Compound & Space group & Functional & Result & experiment \\
\hline
Bi2CuS3Cl & Cm & vdW-DF3-opt2 & density 5.77 g/cm³; energy above competing phases 41 meV/atom & - \\
Cr2Fe3Ge2 & R3m & PBE & density 7.94 g/cm³; energy above competing phases 79 meV/atom; cohesive energy 4.38 eV/atom; states at Fermi level 0.72 per eV per atom & - \\
CuHgInI6 & C2 & r²SCAN+rVV10 & density 4.69 g/cm³; cohesive energy 2.18 eV/atom & - \\
Cs4IrO4 & C2/m & r2SCAN & density 5.85 g/cm³; energy above competing phases -72 meV/atom; cohesive energy 3.70 eV/atom & - \\
KBrO3 & R3m & r²SCAN+rVV10 & density 3.42 g/cm³; energy above competing phases 115 meV/atom; cohesive energy 2.91 eV/atom & density 3.25 g/cm³ \\
ScNiC2 & Amm2 & r2SCAN & density 5.01 g/cm³; energy above competing phases -14 meV/atom; cohesive energy 6.37 eV/atom; states at Fermi level 0.29 per eV per atom & - \\
LiBaBr3 & I4/mcm & r²SCAN+rVV10 & density 4.60 g/cm³; cohesive energy 3.84 eV/atom & - \\
LuZrNi2Sn2 & R3m & r2SCAN & density 8.65 g/cm³; energy above competing phases 26 meV/atom; cohesive energy 4.99 eV/atom; states at Fermi level 0.54 per eV per atom & - \\
Ba2ZrS4 & I4/mmm & r2SCAN & density 4.18 g/cm³; cohesive energy 5.31 eV/atom & - \\
Pd5Au2Hg & I4/mmm & PBE & density 14.02 g/cm³; energy above competing phases 28 meV/atom; cohesive energy 3.18 eV/atom; states at Fermi level 0.65 per eV per atom & - \\
MnV2O4 & I4_1/amd & r2SCAN & density 4.82 g/cm³; energy above competing phases -45 meV/atom; cohesive energy 5.90 eV/atom & MnV2O4 (cubic spinel, Fd-3m): density 4.76 g/cm³ (pycnometry) \\
Ni2PtGe & I4/mcm & r2SCAN & density 12.73 g/cm³; energy above competing phases 9 meV/atom; cohesive energy 5.00 eV/atom; states at Fermi level 0.36 per eV per atom & - \\